Calculated properties

When silicon (Si) (C2/m) (biaxial ε$_{∥}$ = +1.2%, (010) plane) is calculated with Stillinger-Weber (force field), the lowest Γ-point phonon frequency excluding acoustic modes (imaginary reported as negative) is 117.9 1/cm.

When Cd$_{4}$SnSe$_{2}$Te$_{3}$ (R$\bar{3}$m) is calculated with PET-OMat-S (machine-learned potential), the lowest Γ-point phonon frequency excluding acoustic modes (imaginary reported as negative) is -36.85 1/cm.

When CaAgGa$_{3}$ (I$\bar{4}$m2) is calculated with PBEsol, the lowest Γ-point phonon frequency excluding acoustic modes (imaginary reported as negative) is 57.46 1/cm.

When Co$_{3}$Sn$_{4}$ (R$\bar{3}$m) is calculated with r²SCAN, the lowest Γ-point phonon frequency excluding acoustic modes (imaginary reported as negative) is 84.60 1/cm.